Calculations on orthorhombic YBiO2Se (Cmcm, orthorhombic) (+1.2% (100) biaxial strain) with GGA-PBEsol yield a theoretical electronic band gap of 1.39 eV. With HSE, we obtain for thortveitite-type In2Si2O7 ([001] axis strained uniaxially by -1.6%) a theoretical electronic band gap of 4.74 eV. With LAK, we obtain for monoclinic Ge6Si5C3 (Cm, monoclinic) (remark: doubtful: so small a gap may close between the k-points) a theoretical electronic band gap of 0.06 eV. Calculations on tetragonal Sc4ZrN5 (I4/m, tetragonal) (-0.5% (100) biaxial strain) with HSE yield a theoretical electronic band gap of 0.00 eV. With r²SCAN, we obtain for cubic Rb2AgRhF6 (Fm-3m, cubic) a theoretical electronic band gap of 1.97 eV. Calculations on monoclinic HfZr2S3Te3 (Cm, monoclinic) (-1.2% (001) biaxial strain) with rev-vdW-DF2 yield a theoretical electronic band gap of 0.00 eV. With PBEsol+DMFT, we obtain for orthorhombic MnFePtNi (Imm2, orthorhombic) a theoretical electronic band gap of 0.00 eV. With HSE, we obtain for rhombohedral ZnV2O4 (R3m, rhombohedral) (nonmagnetic calculation) a theoretical electronic band gap of 0.00 eV. With SCAN, we obtain for Cs3Na3As2 (P3m1) (remark: doubtful: the gap is so narrow that the bands may be crossed or inverted) a theoretical electronic band gap of 0.04 eV. With LDA, we obtain for tetragonal BaTiO3 (P4mm) (-1.2% uniaxial strain along [110]) a theoretical electronic band gap of 1.82 eV. In experiments on BaTiO3 (P4mm), the band gap is 3.3 eV (n-type). Calculations on monoclinic Cs2CaZn2S4 (C2/m, monoclinic) ([010] axis strained uniaxially by +2%) with HSE yield a theoretical electronic band gap of 3.59 eV. Calculations on triclinic Au2CuBiO4 (P1, triclinic) with PBE0 yield a theoretical electronic band gap of 1.64 eV.